Simulation summary

rev-vdW-DF2//r²SCAN+rVV10 predicts that the reaction Ge-H* + GeCl4 → Ge-Cl* + GeHCl3 on Ge(100)-(2×1), with one H on each dimer atom (1.28 nm² cell) (remark: not checked against measurements) has a reaction energy (from the separated reactants to the adsorbed products) of -0.61 eV, a reaction energy (from the separated reactants to the separated products) of -0.31 eV and a desorption energy of the gaseous product of 0.30 eV.
r²SCAN on HSE06 geometries gives a substitutional C impurity at the O site (C(O)) in MgO (magnesium oxide) in No. 225 (charge +3, spin 1/2, about Cs symmetry, nucleus: Mg with 5 O at 1.88 to 2.32 Å and 1 C at 1.97 Å, 1.97 Å from the atom with the most spin) (remark: this charge is never the stable one; the isotropic part lacks core polarization) an isotropic ²⁵Mg hyperfine coupling a of -26.7 MHz and an axial ²⁵Mg hyperfine coupling b (A∥ = a + 2b) of -3.46 MHz.
LDA gives a (001) superlattice of rutile TiO2 and GeO2 (3 and 3 cation planes in turn, stress-free, space group Amm2, the ideal rutile cell's axes a ≤ b) (remark: not checked against measurements; the cell is polar, so this may be a frozen ferroelectric's response; undoped rutile TiO2 comes out much too soft) an ionic polarization from formal charges of 11.3 μC/cm².
harmonic transition-state theory on r²SCAN+rVV10//rev-vdW-DF2 predicts that the reaction ZnI2* → ZnI* + I* on Mo(110) (remark: the same calculation in rev-vdW-DF2 missed its lab check on barriers; the barrier may be far too high, as the path may not begin at the reactant's lowest pose; the path may not begin at the reactant's pose; no saddle, as the path falls straight to the products) has a log10 of the reaction probability per collision from the gas (300 °C) of 0.0.
ωB97X-D3(BJ) gives the saddle point for the gas-phase Si(OCH₃)₄ + AlH₃ → SiH(OCH₃)₃ + AlH₂(CH₃O) ligand-exchange reaction (S = 0 pathway) a Al-O distance (forming bond) of 1.74 Å and a Al-O Mayer bond order (forming bond) of 0.90.
scalar-relativistic r²SCAN gives the carbon–xenon neutral-atom pair in isolation (putative electronic ground state) a highest occupied orbital energy (0.45 Å apart) of -2.13 eV, a highest occupied orbital energy (0.5 Å apart) of -1.76 eV, a highest occupied orbital energy (0.6 Å apart) of -2.11 eV, a highest occupied orbital energy (0.7 Å apart) of -2.98 eV, a highest occupied orbital energy (0.8 Å apart) of -3.47 eV and a highest occupied orbital energy (0.9 Å apart) of -3.42 eV.
r²SCAN+rVV10 predicts that acetone adsorbed on amorphous SiO2 with 2.1 OSiMe3 and 2.1 OH per nm² (coverage 0.69 per nm², reacted: C4H9O (with CH3 from the surface, on Si)) (remark: not checked against measurements; one small patch, and a learned potential made the glass; the surface is metastable, as it has a lower form; other products may be lower) has a reactive adsorption energy from the gas (negative if exothermic) of -1.66 eV.
CCSD(T)//ωB97X-D3(BJ) gives the reaction RhO(OH)₂(g) + e⁻ → Rh(OH)₂⁻(g) + O(g) (remark: not checked against measurements; some of this molecule's thresholds have a large triples correction) a thermochemical threshold energy at 0 K of 1.94 eV.
PBEsol gives a single Co adatom on Ru(0001) covered by one pseudomorphic Ir layer (remark: the same calculation in r2SCAN+rVV10 missed its lab check on metal adatoms; the added element's arrangement is assumed) an adsorption energy from the free atom (negative if bound) of -4.593 eV.
r²SCAN+rVV10 predicts that wurtzite GaN doped with 33.3% Sb on the cation sites (zero stress, one Ga₃₂Sb₁₆N₄₈ special quasirandom structure (SQS), single-domain) (remark: not checked against measurements; functionals disagree widely) has a piezoelectric constant e33 of -1.56 C/m².
a mean-field microkinetic model on rev-vdW-DF2 (worse than guessing on published processes) gives thermal ALD of CuAl2 on Al-terminated θ-CuAl2(001) from [Cu(Me-amd)]2, then AlH(CH3)2 (doses: 10 Pa for 2 s then 100 Pa for 10 s, with 5 s purges, Me-amd: N,N'-dimethylacetamidinate) (remark: this model missed its lab check; growth from the precursor alone may be false; the precursor already loosens a ligand as it lands; the model has no sink for the precursor's carbon, so any that stays limits growth; saturation is unsure, as dense layers rebuild the surface; the cycles deposit an excess of the co-reactant's metal, off the film's composition, with solid AlN favoured; the co-reactant alone keeps depositing its own metal) a net Al growth per cycle (300 °C) of 880000 atoms/nm², a net Cu growth per cycle (300 °C) of 2.4 atoms/nm², a net Al growth per cycle (400 °C) of 1.3e+06 atoms/nm² and a net Cu growth per cycle (400 °C) of 2.5 atoms/nm².
r2SCAN predicts that a Ga atom (bonded to 4 O; 2.29 Å from the defect) at interstitial H (charge -1; as a hydroxyl; nearest metals Ga at 2.3 Å, Zn at 2.4 Å, Ga at 2.7 Å, Ga at 2.8 Å and Zn at 2.9 Å) in amorphous Ga-Zn oxide (Ga:Zn = 1:2) (remark: not checked against measurements; a learned potential made the glass; metals trap two of the electrons, and in HSE06 such forms are almost never as stable as charge +1; without the cell's charged background, about 0.2 eV higher per unit of positive charge; with the core hole its sign may differ) has an initial-state Ga 1s binding-energy shift (relative to its element's mean in the defect-free film) of 0.18 eV and an initial-state Ga 1s binding-energy shift (relative to the same atom without the defect) of 0.43 eV.